First-principles data

Calculations on the aqueous-phase complex formation step [BiF2(H2O)5]⁺ + F⁻ ⇄ [BiF3(H2O)4] + H2O with PBE0-D3(BJ)/SMD//B3LYP-D4 with 12 explicit outer waters (remark: the same calculation in ωB97M-V/SMD missed its lab check; the method's mean absolute error on like measurements is 2.2 log units) yield a lg K for complex formation at 25 °C of 1.9.
With r2SCAN-D4/SMD//B3LYP-D4 with 12 explicit outer waters, we obtain for [Al(C3H2O4)(H2O)4]⁺(aq) + C3H2O4²⁻(aq) ⇌ [Al(C3H2O4)2(H2O)2]⁻(aq) + 2 H2O (ligand, in any protonation state: malonate) (remark: the same calculation in ωB97M-V/SMD missed its lab check; the method's mean absolute error on like measurements is 1.9 log units) a lg K for complex formation at 25 °C of 7.1.